Calculated properties

Compound  System  Functional  Remark  Result
La-doped rutile TiO2 with 2 La replacing Ti and 2 interstitial Li per 8 formula units  space group P1, fully optimized lattice, most stable atomic arrangement found  r²SCAN+rVV10  not checked against measurements; the rutile cell is partly reconstructed; another form of the cell is lower in this method  mean Ti–X distance (X = bonded atom) 1.883 Å; shortest Ti–X bond (X = any bonded atom) 1.719 Å; effective CN of Ti atoms 4.6; maximum titanium offset with respect to its site in the ideal structure 0.78 Å; mean La–X distance (X = bonded atom) 2.485 Å; shortest La–X bond (X = any bonded atom) 2.328 Å
rutile TiO2 with 1 Ga for Ti and 1 V for Ti in 16 formula units  lowest arrangement found, stress-free, space group Cm  r²SCAN+rVV10  not checked against measurements  mean Ti–X distance (X = bonded atom) 1.947 Å; shortest Ti–X bond (X = any bonded atom) 1.845 Å; effective CN of Ti atoms 5.8; maximum titanium offset with respect to its site in the ideal structure 0.14 Å; mean V–X distance (X = bonded atom) 1.820 Å; shortest V–X bond (X = any bonded atom) 1.743 Å
α-PbO2-type TiO2 with 4 V for Ti and 1 Ti vacancy in 12 formula units  lowest arrangement found, stress-free, space group P1  r²SCAN+rVV10  not checked against measurements; the α-PbO2-type cell's phonons weren't tested  mean Ti–X distance (X = bonded atom) 1.935 Å; effective CN of Ti atoms 5.5; mean V–X distance (X = bonded atom) 1.767 Å; effective CN of V atoms 4.1